Computed values

Task: estimate the HISS + transition-state theory with r²SCAN prefactors result for O-vacancy defect in a-In-Ga-Zn-O of metal composition In:Ga:Zn = 2:3:1 (atomic) (simulation cell of 174 atoms, sample ID 7) (remark: a learned potential made the glass; not checked against measurements; a lower path may be missing).
Answer: log10 of the defect diffusivity in cm²/s, charge +2, 100 °C -23.7, log10 of the defect diffusivity in cm²/s, charge +2, 200 °C -19.0, log10 of the defect diffusivity in cm²/s, charge +2, 300 °C -16.0 and log10 of the defect diffusivity in cm²/s, charge +2, 400 °C -13.8

Q: What does DD-PBE0 + transition-state theory with r²SCAN prefactors give for an O vacancy in amorphous In-Ga oxide (In:Ga = 1:5) (180-atom sample no. 8) (remark: a learned potential made the glass; not checked against measurements)?
A: The trap-limited defect diffusivity at 100 °C as log10(D in cm²/s), EF at the CBM, trapping in charge state 0 is -32.0, the trap-limited defect diffusivity at 200 °C as log10(D in cm²/s), EF at the CBM, trapping in charge state 0 is -25.2, the trap-limited defect diffusivity at 300 °C as log10(D in cm²/s), EF at the CBM, trapping in charge state 0 is -20.7 and the trap-limited defect diffusivity at 400 °C as log10(D in cm²/s), EF at the CBM, trapping in charge state 0 is -17.6.